Simulation summary

Crystal, Space group, System, Functional, Remark, Result
Hg₄TeSSe₂, P3m1, superlattice with 1/1 periodicity, PBE, doubtful: it includes the strain energy of another functional's geometry, formation energy -0.14 eV/atom
Ti₂ZrHfN₂, P2₁, superlattice with 2/2 periodicity, PET-MAD-S 1.6 (machine-learned potential), -, formation energy -1.40 eV/atom
iron dibromide (FeBr₂), -, free-standing 2D crystal, r²SCAN+rVV10, -, workfunction 5.25 eV
ZrHfSSeTe₂, P3m1, superlattice with 1/1 periodicity, PBE+D3(BJ), -, volume per atom 25.9 Å3/atom